Calculated properties

compound & space group & case & functional & remark & result & experiment \\
\hline
K6TiCr2F18 & P321 & - & PBE+U & - & magnetic moment 0.1 Bohr magnetons per atom & - \\
wurtzite zinc(II) selenide & - & - & r²SCAN & - & static k value 9 & ZnSe (zincblende, F-43m): static permittivity 9.2 \\
Hf2TiO6 & P-3m1 & - & MACE-MPA-0 (machine-learned potential) & - & ΔE_f -3.4 eV atom⁻¹ & - \\
Pb2CdSeTe2 & P-3m1 & - & r2SCAN+SOC & doubtful: the gap is so narrow that the bands may be inverted & directionally averaged hole effective mass (harmonic mean) 0.220 m₀ & - \\
rhombohedral ordered YSc0.5In0.5N2 & R3m & (0001) in-plane biaxial strain of -1.5% & GGA-PBE & - & calculated minimum direct band gap 1.399 eV & - \\
Ga6Se5S & - & sheet & GGA-PBE & doubtful & ionization potential 5.9 eV & - \\
trigonal Cr2MnSb3 & P-3m1 & (0001) in-plane biaxial strain of +1% & r²SCAN & - & calculated energy gap 0.0 eV & - \\
tetragonal silver monofluoride (AgF) & I4/mmm & - & vdW-DF & - & density of states N(E) averaged over approximately E_F ± 0.2 eV 0.260 states/eV per atom; average Fermi velocity 2.135 10⁵ m/s & - \\
rhombohedral Sb2STe2 & R3m & under 6 GPa & r2SCAN+rVV10 & without LO-TO splitting & top zone-centre optical mode 230 cm-1 & - \\
tetragonal Re2MoO9 & P4/mmm & (001) in-plane biaxial strain of -1.2% & GGA-PBE & - & calculated energy gap 0.0 eV & - \\
rhombohedral Zr3Si3N8 & R3 & - & GGA-PBEsol & - & electron effective mass m* 1.04 m₀ & - \\
tetragonal Pb2GaSbO6 & P4/mmm & - & GGA-PBE & - & electron effective mass m* 0.21 m₀ & - \\
rhombohedral AgTlGe2O6 & R-3 & - & GGA-PBEsol & - & cell volume per atom 14 Å³/atom & - \\
cubic Laves phase TaCo2 & - & +2.4% [001] uniaxial strain & GGA-PBE & - & density of states N(E) averaged over approximately E_F ± 0.2 eV 1.428 states/eV per atom; spin polarization near the Fermi level -25.68 %; maximum local spin moment 0.393 Bohr magnetons; strain energy per atom 6.030 meV/atom; σ (uniaxial, tension positive) 6.263 GPa & - \\
1T-SnSSe & - & under 1.5 GPa & PBE+D3(BJ) & doubtful & static k value 20 & - \\
tetragonal Ba2SrSn3O9 & P4/mmm & - & rigid-ion Morse (force field) & - & lowest optical phonon frequency at Γ (imaginary shown as negative) 81.60 cm-1 & - \\